First-principles data

Crystal; Space group; Case; Method; Remark; Energy per atom referenced to the P3m1 atomic arrangement [meV atom⁻¹]
AgAuCu₃In; P-3m1, no. 164; P-3m1-type order, 0% pairs of dissimilar atoms; AM05; doubtful: it includes the strain energy of another functional's geometry; 27.60
Nb3TiSi2Sn2; P-6m2; -; HSE; doubtful: it includes the strain energy of another functional's geometry; -0.365